Calculated properties

According to r2SCAN, CdGeN2 (space group I-42d) (temperature: 300) has a phonon thermal conductivity along the c axis at room temperature from r2SCAN Boltzmann transport calculations of 25.19 W m-1 K-1.
At the r²SCAN+rVV10 level, LiGe3As3 (space group C2/m) (temperature: 300) shows a phonon thermal conductivity along the c axis at room temperature from r2SCAN Boltzmann transport calculations of 3.75 W m-1 K-1.